DFT results

Within PBEsol ΔSCF on HSE06 geometries, an In atom (bonded to 6 O at 2.09 to 2.38 Å; 6.5 Å into the amorphous InGa3Zn2O8 from the interface) in a stack of amorphous Al2O3/amorphous InGa3Zn2O8 heterostructure (remark: atoms' shifts narrowly missed their lab check; one small model of the interface) is found to have a core-level In 3d binding-energy shift (relative to the mean line inside the amorphous InGa3Zn2O8) of 0.31 eV, an initial-state part of the In 3d shift (relative to the mean line inside the amorphous InGa3Zn2O8) of 0.32 eV and a final-state (screening) part of the In 3d shift (relative to the mean line inside the amorphous InGa3Zn2O8) of -0.01 eV. zinc- and titanium-codoped wurtzite AlN, with 8.33% and 8.33% of cation sites occupied, respectively ((0001) film, equibiaxial strain -2%, one SQS realization (Al40Zn4Ti4N48), single polarization domain) was studied in LDA (remark: not checked against measurements), where its elastic constant C11 equals 394 GPa, its elastic constant C12 equals 174 GPa, its elastic constant C13 equals 128 GPa, its elastic constant C33 equals 377 GPa and its elastic constant C44 equals 94 GPa. Within r²SCAN with semicore states, an O atom (bonded to 1 Ga and 3 Zn at 1.91 to 2.00 Å) in a-In–Ga–Zn–O with cation ratio In:Ga:Zn = 1:1:4 (melt-quench model no. 1, without defects) (remark: such values missed their lab check; a learned potential made the glass) is found to have a quadrupole coupling C_Q of ¹⁷O of 2.05 MHz. polar orthorhombic (Pca21) ZrO2 with Ti on 3.12% of the cation sites (stress-free, one quasi-random Zr31TiO64 cell) was studied in GGA-PBEsol (remark: not checked against measurements), where its lattice constant a equals 5.253 Å, its lattice constant b equals 5.041 Å and its lattice constant c equals 5.063 Å. Within transition-state theory on rev-vdW-DF2//r²SCAN+rVV10, the reaction NH3 → NH2* + H* on bare Mo(110) slab (1.12 nm² periodic slab, gas held at 10 Pa) (remark: this method missed its lab check on sticking probabilities) is found to have a Arrhenius activation energy of the reaction from the adsorbed state (250 °C) of 0.58 eV, a log10 of the rate constant of the reaction from the adsorbed state in s⁻¹ (250 °C) of 6.2, a log10 of the reverse rate constant in s⁻¹ (250 °C) of -2.2 and a log10 of the reaction probability per collision (250 °C) of -0.1. The reaction HfCl4 → HfCl3* + Cl* at a full inhibitor layer of butanethiol (bound by BuSH → C4H9S* + H*; 2.5 per nm²) on clean TiC(100) surface (1.21 nm² surface unit cell) was studied in r²SCAN+rVV10 (remark: an unconfirmed saddle), where its Bader charge of the reacting Ti atom at the transition state equals 1.73 e, its Bader charge of the reacting C atom at the transition state equals -1.76 e, its Bader charge of the reacting Hf atom at the transition state equals 2.24 e and its Bader charge of the reacting Cl atom at the transition state equals -0.74 e. The reaction O-[C4H12NSi]* + Hf(NMe2)4 → O-Hf(NMe2)3* + [C4H12NSi]NMe2 (Hf(NMe2)4 = tetrakis(dimethylamido)hafnium) at a full inhibitor layer of bis(dimethylamino)dimethylsilane (bound by SiMe2(NMe2)2 + H* → SiC4H12N* + C2H7N; 2.1 per nm²), less one molecule per cell, on amorphous SiO2 film surface with an areal OH density of 4.1/nm² (1.45 nm² surface unit cell) was studied in r²SCAN+rVV10 (remark: not checked against measurements; one patch of a glass that a learned potential made; the reference layer relaxed to a lower form; the slab has a lower form), where its transition-state energy (relative to the separated reactants) equals 0.68 eV, its activation barrier (from the adsorbed state) equals 1.44 eV, its reaction energy (from the separated reactants to the adsorbed products) equals -0.87 eV and its reaction energy (from the separated reactants to the separated products) equals -0.36 eV. Within RPBE//r²SCAN+rVV10, initially bare amorphous InGaZnO4, after replacing 3.4 O per nm² by S (1.16 nm² cell) (remark: one patch of a glass that a learned potential made) is found to have a shift of the vacuum level from the unmodified surface (against the potential deep in the slab) of 0.17 eV. A C atom (bonded to 3 Si at 1.79 to 1.80 Å; 2.0 Å from the defect's centre; 3.1 Å into the 4H-SiC from the interface at the C face (000-1) of 4H-SiC) at a Si vacancy (charge -2; spin moment 2 μB; 3.9 Å into the 4H-SiC from the interface at the C face (000-1) of 4H-SiC) in a stack of model 4 of a 4H-SiC slab with SiO2-covered polar surfaces was studied in PBEsol ΔSCF on HSE06 geometries (remark: atoms' shifts narrowly missed their lab check; one small model of the interface), where its initial-state part of the C 1s shift (relative to the same atom without the defect) equals -1.81 eV and its final-state (screening) part of the C 1s shift (relative to the same atom without the defect) equals -0.62 eV. the conversion of adsorbed CH2C(C)C(C)CHO and adsorbed oxygen into adsorbed CH2C(C)C(C)CO and adsorbed OH on Ru(0001) was studied in rev-vdW-DF2 (remark: not checked against measurements), where its reaction energy (each species adsorbed separately) equals 0.90 eV. Interstitial C in monoclinic HfO2 (space group P21/c) (net spin 0 μB at charge 0 and 1 μB at charge -1, in a metastable form at charge 0) was studied in r²SCAN (remark: one charge is never the lowest (negative U); the host also self-traps holes; such values missed their lab check), where its emission width at 0 K (hole capture at charge -1) equals 0.55 eV. Within RPBE on r²SCAN geometries, Nb on Si's site in TiSi2 (space group Fddd) (rich limits set by the pure elements or spontaneous vacancies, ignoring other compounds) (remark: not checked against measurements) is found to have a solution energy (Ti-rich, Nb from bulk Nb) of 0.64 eV and a solution energy (Si-rich, Nb from bulk Nb) of 1.41 eV.